formula	symmetry	case	theory	phonon frequency below which 50% of the heat is carried for a grain size of 100 nm [cm-1]	phonon frequency below which 90% of the heat is carried for a grain size of 100 nm [cm-1]
Ca2SF2	P-3m1	600 K	r2SCAN	116	234
MnCr2O8	P-3	300 K	r2SCAN+U+rVV10	77	260
BaBiAsO6	P312	600 K	r2SCAN	59	164
Sr3RuO6	R-3	at 600 K	r2SCAN	52	162
Ba6TeSe2S3	C2/m	at 300 K	r2SCAN+rVV10	49	92
SrPd(PO4)2	C2/c	300 K	r2SCAN	73	315
SrBiO(AsO4)	P-1	300 K	r2SCAN	46	235
Na2Zn(SeO4)2·2H2O	P-1	300 K	r2SCAN	61	173